{"formula": "non-crystalline SiO₂ carrying 4.1 OH per nm² of surface", "case": "C atom (in C11H24N3Zr; bonded to 3 H and N; C-N 1.44 Å; one of 2 alike) of reacted ZrCp(NMe2)3 (turned into C11H24N3Zr (with H from the slab, on O)), surface coverage 0.69 nm⁻²", "xc": "r²SCAN ΔSCF on r²SCAN+rVV10 geometries", "remark": "not checked against measurements; one small patch, and a learned potential made the glass; the surface is metastable, as it has a lower form; other products may be lower", "C 1s CLS w.r.t. C coordinated to 3 H and 1 N in the free CpZr(NMe2)3 molecule [eV]": -0.41, "initial-state part of the C 1s shift (relative to C bonded to 3 H and N in gaseous ZrCp(NMe2)3) [eV]": 0.10}
{"formula": "hydroxylated α-Al2O3(0001), with 15.3 bridging OH per nm²", "case": "C atom (bonded to 3 H and N; one of 6 alike) of intact adsorbed Al(NMe2)3, coverage 0.73 per nm²", "xc": "r²SCAN ΔSCF on r²SCAN+rVV10 geometries", "remark": "not checked against measurements", "C 1s core-level shift vs. C bonded to 3 H and N in gaseous tris(dimethylamido)aluminum [eV]": -1.81, "initial-state part of the C 1s shift (relative to C bonded to 3 H and N in gaseous Al(NMe2)3) [eV]": -0.91, "final-state (screening) part of the C 1s shift (relative to C bonded to 3 H and N in gaseous Al(NMe2)3) [eV]": -0.90}
{"formula": "fluorinated monoclinic HfO2(001), with 7.6 bridging F per nm²", "case": "C atom (bonded to 3 H and N; one of 6 alike) of intact adsorbed HfCp(NMe2)3, coverage 0.95 per nm²", "xc": "HSE06 ΔSCF on r²SCAN+rVV10 geometries", "remark": "not checked against measurements; one of several forms of this termination; the surface is metastable, as it has a lower form", "C 1s core-level shift relative to C bonded to 3 H and one N in gas-phase CpHf(NMe2)3 [eV]": -0.03}